First-principles data

At the PBEsol on HSE06 geometries level, a Pt-on-In substitution (Pt<sub>In</sub>) in zinc-blende indium monophosphide (F-43m, cubic) (charge +1, spin 1, about Cs symmetry, nucleus: Pt with 4 P at 2.32 to 2.36 Å, part of the defect and with the most spin) (remark: the ground state is unsure) shows an atomic spin population (Voronoi partitioning) of 0.483 electrons.

According to r2SCAN+rVV10 on rev-vdW-DF2 geometries, an ordered monolayer of the alcohol C10H5F17O (R-OH → RO* + H*, R = 1H,1H,2H,2H-perfluorodecyl, H* on a surface anion) on bare tetragonal SrTiO3(001), SrO-ended (remark: this kind of calculation missed its lab check) has an energetically most favorable coverage on a per-molecule basis (out of 1.65, 2.2 and 3.3) of 1.65 molecules/nm².

At the r2SCAN molecular dynamics level, the recoil ejection of AlF from the surface of a-Al<sub>2</sub>O<sub>3</sub> with OH (reconstructed) + 3.6 HF nm⁻² (24.94 eV outward normal kick, whole AlF moiety with shared ligands, anchored by 5 Al-O and 1 F-Al bonds, Al 3.63 Å below the highest atom, 1.11 nm² cell, 0 K, 1 trajectory) (remark: a learned potential made the glass) shows a potential energy gained by the system at time 5.34 fs of 2.50 eV, a potential energy gained by the system at time 11.06 fs of 5.91 eV, a potential energy gained by the system at time 17.29 fs of 7.83 eV, a potential energy gained by the system at time 24.1 fs of 9.51 eV, a potential energy gained by the system at time 31.44 fs of 11.56 eV and a potential energy gained by the system at time 40.92 fs of 13.13 eV.

According to PBEsol on r2SCAN geometries, Nb on Ru's site in amorphous Ru80P20 (mean over sites) (remark: not checked against measurements; a learned potential made the glass; sites were chosen for an easy hop of the host's atom) has a solute–vacancy binding energy for an adjacent Ru vacancy (positive = attraction) of 0.22 eV and an activation barrier for a jump into an adjacent vacant Ru site of 0.36 eV.

According to r2SCAN on r2SCAN+rVV10 geometries, a C atom (bonded to 3 H and N; one of 2 alike) of intact adsorbed HNMe2 on hydroxylated anatase TiO<sub>2</sub> (001) facet with 4.7 singly coordinated OH groups per nm² (adsorbed at a surface density of 0.78 × 10¹⁴ per cm²) (remark: the real surface's full reconstruction is left out; at best metastable, as a reacted form is lower) has an atoms-in-molecules (AIM) charge on C in the ground state of 0.34 e, a C Bader charge (core-hole state, incl. hole charge) of -0.79 e, a ΔN<sub>Bader</sub> of the adsorbate (core-hole state minus ground state, overestimates charge transfer) of 0.14 and an initial-state ΔBE(C 1s) range across like atoms (max − min) of 0.25 eV.

According to DFT-r2SCAN, a Ga atom (neighbours O at 1.85, 1.86, 2.04 and 2.12 Å; H at 1.67 Å; nearest metal Ga at 3.10 Å; 1.67 Å from the defect) at an O vacancy holding two H (charge +2; as one H on metal and a hydroxyl; the missing O was bonded to 2 In and 2 Ga; nearest metals Ga at 2.0 Å, In at 2.3 Å, Ga at 2.3 Å, In at 3.0 Å and In at 3.3 Å) in amorphous In-Ga oxide (In:Ga = 1:1) (remark: not checked against measurements; a learned potential made the glass; without the cell's charged background, about 0.2 eV higher per unit of positive charge; with the core hole its sign may differ) has an initial-state Ga 1s core-level binding energy shift relative to the Ga average in the defect-free film of 0.36 eV and an initial-state chemical shift of the Ga 1s XPS binding energy from the same atom's defect-free value of 0.49 eV.

According to HSE06-D3(BJ)//r2SCAN+rVV10, the reaction Mn* + 2 Cl* + SMe2(g) → Mn vacancy + MnCl2(SMe2)(g) at a top Mn atom (originally bonded to 5 Cl) on MnCl<sub>2</sub> (10-14) surface (1.58 nm² slab cell) (remark: not checked against measurements) has an overall reaction energy, normalised to the number of atoms removed of 2.07 eV.

According to r2SCAN+rVV10, one Mn adatom on the Mo(110) surface biaxially compressed by 3% has a nearest Mo neighbor distance at the minimum-energy binding site of 2.62 Å, a height above the topmost atom of the clean surface at the most stable adsorption site of 2.11 Å, a Bader charge at the lowest-energy site of 0.27 e and an absolute value of the Hirshfeld-projected spin moment on the adatom, most stable site of 4.39 μB.